According to PBEsol, SrTiV₂O₈ (P3̄m1) (starting from the P3̄ structure) has a volume per atom of 14 Å³ per atom.
According to rev-vdW-DF2, Zr₃S₂Te₂Se₂ (P1) (P1 atomic arrangement with 40% mixed pairs) has a volume per atom of 26 Å³ per atom.
According to vdW-DF3-opt2, PbHg4Se5 (I-4m2) has a volume per atom of 32 Å³ per atom.
According to EAM (force field), Ta8W (I4/mmm) has a volume per atom of 18 Å³ per atom.
According to LDA, MgCo₂F₆ (P3̄1m) has a volume per atom of 10 Å³ per atom.
According to optPBE-vdW, Ru₂NiAl (Fm3̄m) has a volume per atom of 13 Å³ per atom.
At the r2SCAN level, ordered Mg₀.₅Zn₀.₅S₀.₈₇₅Se₀.₁₂₅ (P3m1) ((101̄0) in-plane biaxial strain of +3%) shows a volume per atom of 22 Å³ per atom.
At the SOGGA11 level, VCu₃ (Fm3̄m) shows a volume per atom of 13 Å³ per atom.